Task: estimate the r²SCAN+rVV10 result for a C atom (in a molecule with no bond to the surface; bonded to 4 C) of intact adsorbed dicobalt hexacarbonyl tert-butylacetylene on amorphous SiO2 with 4.1 Si-CH3 per nm² (coverage 0.69 per nm²) (remark: one small patch, and a learned potential made the glass).
Answer: shortest C–C bond 1.50 Å, C-C bond length (max) 1.54 Å and height h above the top non-H atom of the adsorbate-free slab 2.5 Å

Task: estimate the r²SCAN+rVV10 result for a C atom (bonded to 2 C, and to 2 Ru of the surface; one of 2 alike) of intact adsorbed 3-hexyne on Ru(0001)-p(2×2)-O (θ = 1/4, hcp sites) (coverage 0.99 per nm²).
Answer: shortest C–C bond 1.38 Å, C-C bond length (max) 1.50 Å, shortest adsorbate–surface C–Ru distance 2.06 Å, longest adsorbate–surface C–Ru bond 2.20 Å and height h above the top non-H atom of the adsorbate-free slab 0.6 Å

Q: What does r²SCAN+rVV10 give for a C atom (bonded to 2 C and O) of intact adsorbed hexafluoroacetylacetone (enol) on clean (100) surface of silicon with p(2×2) ordering of buckled dimers (coverage 0.85 per nm²)?
A: The shortest C–C bond is 1.34 Å, the C-C bond length (max) is 1.51 Å, the C-O bond distance is 1.35 Å and the height h above the top non-H atom of the adsorbate-free slab is 2.2 Å.

Q: What does r²SCAN+rVV10 give for a C atom (in C8H10O2Ru; bonded to 3 C and Ru; one of 2 alike) of the adsorbed product of the step Ru(dmbd)(CO)3 → Ru(dmbd)(CO)2* + CO* (dmbd = 2,3-dimethylbutadiene) on bare Mo(110) (coverage 0.89 per nm²) (remark: the product may have lower forms)?
A: The shortest C–C bond is 1.43 Å, the C-C bond length (max) is 1.50 Å, the C-Ru bond distance is 2.20 Å and the height h above the top non-H atom of the adsorbate-free slab is 4.1 Å.

Q: What does r²SCAN+rVV10 give for a C atom (bonded to 2 C and O) of intact adsorbed acetylacetone (enol) on bare Al(111) (coverage 0.91 per nm²)?
A: The shortest C–C bond is 1.35 Å, the C-C bond length (max) is 1.49 Å, the C-O bond distance is 1.36 Å and the height h above the top non-H atom of the adsorbate-free slab is 2.9 Å.

Q: What does r²SCAN+rVV10 give for a C atom (bonded to 3 C, and to Ru of the surface) of intact adsorbed Ru(EtCp)2 on bare RuAl (110) substrate (coverage 1.00 per nm²) (remark: partly dissociated, with a bond stretched by over 18%; at best metastable, as a reacted form is lower)?
A: The shortest C–C bond is 1.43 Å, the C-C bond length (max) is 1.50 Å, the adsorbate–substrate bond distance d(C–Ru) is 2.35 Å and the height h above the top non-H atom of the adsorbate-free slab is 2.7 Å.

Q: What does r²SCAN+rVV10 give for a C atom (bonded to 2 C and N) of intact adsorbed aniline on am-HfO2 with a surface OH concentration of 6.7 per nm² (coverage 0.84 per nm²) (remark: one small patch, and a learned potential made the glass)?
A: The shortest C–C bond is 1.39 Å, the C-C bond length (max) is 1.40 Å, the C-N bond distance is 1.42 Å and the height h above the top non-H atom of the adsorbate-free slab is -0.5 Å.

Task: estimate the r²SCAN+rVV10 result for a C atom (in C8H10O2Ru; bonded to 3 C and Ru; one of 2 alike) of the adsorbed product of the step Ru(dmbd)(CO)3 → Ru(dmbd)(CO)2* + CO* (dmbd = 2,3-dimethylbutadiene) on bare Co(0001) slab (coverage 1.19 per nm²) (remark: the product may have lower forms).
Answer: shortest C–C bond 1.42 Å, C-C bond length (max) 1.50 Å, C-Ru bond distance 2.21 Å and height h above the top non-H atom of the adsorbate-free slab 4.1 Å

Task: estimate the r²SCAN+rVV10 result for a C atom (bonded to 2 C, and to Ti of the surface; one of 2 alike) of intact adsorbed 3-hexyne on bare TiN (100) substrate (coverage 0.86 per nm²) (remark: a bond of the surface opens).
Answer: shortest C–C bond 1.31 Å, C-C bond length (max) 1.49 Å, adsorbate–substrate bond distance d(C–Ti) 2.05 Å and height h above the top non-H atom of the adsorbate-free slab 2.3 Å